Computed values

crystal & symmetry & case & theory & result & experiment \\
\hline
LaRu2P2 & I4/mmm & interstitial He & r2SCAN & difference in total cell magnetic moment (with minus without one interstitial He atom) 0.00 μB & - \\
Ge2As2Te5 & P63mc & - & HSE06 & theoretical energy band gap 0.00 eV & - \\
Ca2CoSi & P4/nmm & - & the RPA on formation and cohesion (on r2SCAN's orbitals) & atomisation energy per atom within the random phase approximation (RPA) 3.27 eV/atom & - \\
La4Pd2ThTe8 & I-4 & - & r2SCAN+rVV10 & formation energy per atom -1.55 eV/atom & - \\
ZnAl2Te2Se2 & C2 & - & the study of doping limits (r2SCAN+rVV10, against HSE06's band edges) & p-type doping limit above the VBM 0.59 eV; upper limit of the Fermi level under n-type doping, measured down from the CBM 0.44 eV; doping limit (lesser of n-type and p-type) 0.44 eV & - \\
Cu2SnSeS2 & Cmc2_1 & - & r2SCAN & mean atomic volume 21.0 Å^3/atom & - \\
Li2MoO4 (lithium molybdate) & Fd-3m & - & r2SCAN+U+rVV10 & mass density 3.94 g/cc; formation energy ΔEcp relative to the most competing phases -46 meV atom⁻¹ & Li2MoO4 (R-3): density = 3.03 g/cm³ (single crystal) \\
Y3Ni2RhSb3 & Imm2 & - & r2SCAN & mean atomic volume 21.9 Å^3/atom & - \\
(010) Mn2Fe7Si3 surface & Cmcm & - & RPBE & E_ads(N) from RPBE -0.77 eV & - \\
Cu16Al16GeTe15S16 & P1 & - & B3LYP & net spin moment 0.00 μB/atom & - \\
ZnAlP3 & Pnn2 & - & r2SCAN & mean atomic volume 20.1 Å^3/atom & - \\
PbBiO2(IO3) & Aem2 & - & r2SCAN+rVV10 & compression modulus 34 GPa & - \\